DFT results

The reaction AsH2C(CH3)3(g) → AsHC(CH3)3* + H* (dissociative adsorption) at the two atoms of one dimer (bare As and bare As) on clean InAs(001)-β2(2×4) (the dimer is a top one, 2.96 nm² cell) was studied in r²SCAN+rVV10, where its length of the new As-As bond in the product equals 2.44 Å and its length of the new H-As bond in the product equals 1.51 Å.